Formula; Symmetry; Case; Theory; d(Cu–I) of the most stretched bond at shear strain γ = 0% [Å]; d(Cu–I) of the most stretched bond at shear strain γ = 1.4% [Å]; d(Cu–I) of the most stretched bond at shear strain γ = 3.5% [Å]; d(Cu–I) of the most stretched bond at shear strain γ = 7% [Å]; d(Cu–I) of the most stretched bond at shear strain γ = 10.5% [Å]; d(Cu–I) of the most stretched bond at shear strain γ = 14% [Å]
copper iodide; F-43m; pure shear stress on the (111) plane in the [11-2] direction; r²SCAN; 2.604; 2.607; 2.606; 2.609; 2.613; 2.618